the reaction AlH2(N(CH3)2)* → AlH(N(CH3)2)* + H* on Al-terminated RuAl(100)
functional: rev-vdW-DF2
Al-H distance in the transition state (breaking bond): 3.67 Å
magnitude of the transition state's imaginary frequency (rigid slab): 207 cm-1
net Bader charge on the adsorbate in the transition state: -1.61 e
zero-point correction to the forward barrier: -0.07 eV

decomposition AlH(CH3)2Br* → Al(CH3)2Br* + H* over Al-terminated γ-TiAl(110)
functional: rev-vdW-DF2
remark: the saddle has no imaginary mode on a rigid slab
Al-H distance in the transition state (breaking bond): 2.05 Å
net Bader charge on the adsorbate in the transition state: -1.72 e
zero-point correction to the forward barrier: 0.00 eV

H atom transfer from adsorbed AlH2Br to the Al-terminated Al3Ta(110) surface, leaving AlHBr*
functional: rev-vdW-DF2
Al-H distance in the transition state (breaking bond): 2.53 Å
magnitude of the transition state's imaginary frequency (rigid slab): 75 cm-1
net Bader charge on the adsorbate in the transition state: -1.14 e
zero-point correction to the forward barrier: -0.06 eV

the reaction AlH2(Cp)* → AlH(Cp)* + H* on Al-terminated θ-CuAl2(001)
functional: rev-vdW-DF2
remark: the saddle is mainly another motion than the bond's breaking
Al-H distance in the transition state (breaking bond): 2.90 Å
magnitude of the transition state's imaginary frequency (rigid slab): 351 cm-1
net Bader charge on the adsorbate in the transition state: -1.05 e
zero-point correction to the forward barrier: -0.10 eV